A C atom (bonded to 3 H and N; one of 8 alike) of intact adsorbed Sn(NMe2)4 on F-terminated α-cristobalite SiO2(101) (4.9 F/nm²) (0.61 nm⁻² coverage) was studied in r²SCAN ΔSCF on r²SCAN+rVV10 geometries (remark: not checked against measurements), where its core-level C 1s binding-energy shift (relative to C bonded to 3 H and N in gaseous Sn(NMe2)4) equals 0.81 eV, its initial-state part of the C 1s shift (relative to C bonded to 3 H and N in gaseous Sn(NMe2)4) equals 1.25 eV and its final-state (screening) part of the C 1s shift (relative to C bonded to 3 H and N in gaseous Sn(NMe2)4) equals -0.44 eV.
A C atom (bonded to 2 O and C, and to O of the surface) of intact adsorbed acetic acid on hydroxylated α-Al2O3(1-102), with 4.1 terminal OH and 4.1 bridging OH per nm² (coverage 0.82 per nm²) was studied in HSE06 ΔSCF on r²SCAN+rVV10 geometries (remark: not checked against measurements; a bond of the surface opens), where its core-level C 1s binding-energy shift (relative to C bonded to 2 O and C in gaseous AcOH) equals -0.70 eV.